Calculated properties

Si/Rh(100) (single adatom) by r2SCAN+rVV10 (remark: the program warned about an electronic state) -> distance to the nearest Rh atom (at the easiest hop's saddle) 2.23 Å, height above the clean surface's outermost atom (at the easiest hop's saddle) 1.81 Å, Bader charge (at the easiest hop's saddle) 0.90 e, magnitude of its Hirshfeld spin moment (at the easiest hop's saddle) 0.00 μB